Computed values

Within BEEF-vdW, In3GaAs3Sb [P4/mmm, No. 123] is found to have an optical reflectivity at a wavelength of 589 nm of 72.14 %, a real refractive index (589 nm) of 3.005, an extinction coefficient at 589 nm of 5.207, a real refractive index (193 nm) of 0.982 and an extinction coefficient at 193 nm of 1.974.
Within HSE06+BSE, SrPbHf2O6 [Imm2, No. 44] ((100) biaxial strain, ε_∥ = +1.5%, ε_⊥ = 0) is found to have an optical reflectivity at a wavelength of 589 nm of 16.67 % and a real refractive index (589 nm) of 2.380.
Within DFT (LDA), hydrogen bromide (HBr) [Fm-3m, No. 225] (under 1.5 GPa pressure) is found to have an optical reflectivity at a wavelength of 589 nm of 45.90 %, a real refractive index (589 nm) of 4.170, an extinction coefficient at 589 nm of 2.025, a real refractive index (193 nm) of 1.079 and an extinction coefficient at 193 nm of 0.076.
Within DFT (r2SCAN), As4PbS8 [F-43m] (at 4.5 GPa) is found to have an optical reflectivity at a wavelength of 589 nm of 37.03 %, a real refractive index (589 nm) of 4.044, an extinction coefficient at 589 nm of 0.496, a real refractive index (193 nm) of 1.352 and an extinction coefficient at 193 nm of 2.376.
Within DFT-PBEsol, BaYAg4 [F-43m, No. 216] (at the lattice parameters of BaYPt4) is found to have an optical reflectivity at a wavelength of 589 nm of 66.97 %, a real refractive index (589 nm) of 1.896, an extinction coefficient at 589 nm of 3.818, a real refractive index (193 nm) of 1.245 and an extinction coefficient at 193 nm of 1.800.
Within WC, B2 TiPt is found to have an optical reflectivity at a wavelength of 589 nm of 38.36 %, a real refractive index (589 nm) of 1.645, an extinction coefficient at 589 nm of 1.918, a real refractive index (193 nm) of 1.924 and an extinction coefficient at 193 nm of 1.879.
SrCoZnGa2 [P4/mmm, No. 123] was studied in TM, where its optical reflectivity at a wavelength of 589 nm equals 52.44 %, its real refractive index (589 nm) equals 4.147, its extinction coefficient at 589 nm equals 2.896, its real refractive index (193 nm) equals 1.049 and its extinction coefficient at 193 nm equals 1.946.
TiIr [Pmma, No. 51] was studied in WC, where its optical reflectivity at a wavelength of 589 nm equals 58.12 %, its real refractive index (589 nm) equals 4.113, its real refractive index (193 nm) equals 1.072 and its extinction coefficient at 193 nm equals 2.597.
Within DFT (r2SCAN), Ca2CdCuO4 [Cmmm, No. 65] is found to have an optical reflectivity at a wavelength of 589 nm of 24.83 %, a real refractive index (589 nm) of 2.334, a real refractive index (193 nm) of 1.857 and an extinction coefficient at 193 nm of 0.711.
Within rMS-RPBEl, Lu3ScSb4 [Pm-3m, No. 221] is found to have an optical reflectivity at a wavelength of 589 nm of 44.51 %, a real refractive index (589 nm) of 3.721, a real refractive index (193 nm) of 1.493 and an extinction coefficient at 193 nm of 2.080.
Within DFT-PBEsol, V2Ni7 [C2/m, No. 12] (remark: doubtful: it relaxed to a cell whose proportions differ from the given one's by over 8%) is found to have an optical reflectivity at a wavelength of 589 nm of 68.11 %, a real refractive index (589 nm) of 3.326, an extinction coefficient at 589 nm of 4.796, a real refractive index (193 nm) of 1.146 and an extinction coefficient at 193 nm of 1.982.
Within DFT (r2SCAN), Pd9CoSn2 [P4/mmm, No. 123] is found to have an optical reflectivity at a wavelength of 589 nm of 67.39 %, a real refractive index (589 nm) of 2.738, an extinction coefficient at 589 nm of 4.428, a real refractive index (193 nm) of 1.260 and an extinction coefficient at 193 nm of 1.590.
Within DFT (r2SCAN), Cr4Mo3 [C2/m, No. 12] (+2.25% biaxial strain parallel to (001)) is found to have an optical reflectivity at a wavelength of 589 nm of 63.94 %, a real refractive index (589 nm) of 4.151 and a real refractive index (193 nm) of 0.794.
Within DFT-PBEsol, CePtSi [I4_1md, No. 109] (under 1.5 GPa pressure) is found to have an optical reflectivity at a wavelength of 589 nm of 55.94 %, a real refractive index (589 nm) of 2.406, an extinction coefficient at 589 nm of 3.200, a real refractive index (193 nm) of 1.542 and an extinction coefficient at 193 nm of 1.937.
Within MS0, TaSi2 [Pnma] is found to have an optical reflectivity at a wavelength of 589 nm of 37.73 %, a real refractive index (589 nm) of 3.593, an extinction coefficient at 589 nm of 1.410, a real refractive index (193 nm) of 2.100 and an extinction coefficient at 193 nm of 3.544. In the lab, TaSi2 (P6222) shows a refractive index of 3.607.
Mg4Pt2GaPb [P-6m2, No. 187] was studied in DFT (r2SCAN), where its optical reflectivity at a wavelength of 589 nm equals 55.02 %, its real refractive index (589 nm) equals 3.095, its extinction coefficient at 589 nm equals 3.280 and its extinction coefficient at 193 nm equals 1.940.